A defect pair of Mg at the Zr position and H at an interstitial site (Mg(Zr)–Hᵢ) in monoclinic zirconia (P2₁/c, no. 14) (charge 0, spin 1/2, about C1 symmetry, nucleus: O with 1 Mg at 2.12 Å and 3 Zr at 2.15 to 2.26 Å, 2.61 Å from the atom with the most spin) was studied in DD-PBE0 on HSE06 geometries (remark: this charge is never the stable one), where its isotropic ¹⁷O hyperfine coupling a equals -4.60 MHz, its axial ¹⁷O hyperfine coupling b (A∥ = a + 2b) equals -5.38 MHz and its net spin on the atom (in its Voronoi cell) equals 0.029 electrons.

Within PBEsol on HSE06 geometries, a defect pair of La at the Hf position and H at an interstitial site (La(Hf)–Hᵢ) in HfO₂ (hafnium oxide) (Pca2₁, no. 29) (charge -1, spin 1/2, about C1 symmetry, nucleus: O with 4 Hf at 2.13 to 2.23 Å and 1 H at 2.30 Å, 2.3 Å from the atom with the most spin) (remark: this charge is never the stable one; the electron may be partly the host's own) is found to have an isotropic ¹⁷O hyperfine coupling a of -12.2 MHz, an axial ¹⁷O hyperfine coupling b (A∥ = a + 2b) of -6.34 MHz, a quadrupole coupling eQVzz/h of ¹⁷O of -1.35 MHz and a net spin on the atom (in its Voronoi cell) of 0.039 electrons.

Ir at the Al position (IrAl) in corundum (alumina) (charge -1, spin 1/2, about C1 symmetry, nucleus: O with 3 Al at 1.77 to 1.89 Å and 1 Ir at 2.20 Å, 2.2 Å from the atom with the most spin) was studied in PBEsol on HSE06 geometries, where its isotropic ¹⁷O hyperfine coupling a equals -103 MHz, its axial ¹⁷O hyperfine coupling b (A∥ = a + 2b) equals -17.2 MHz, its quadrupole coupling eQVzz/h of ¹⁷O equals 2.06 MHz and its net spin on the atom (in its Voronoi cell) equals 0.113 electrons.